Q: What does PET-OMat-S (machine-learned potential) give for Cd₃Se₂Te [Pmm2]?
A: The ΔHf is -0.6 eV atom⁻¹.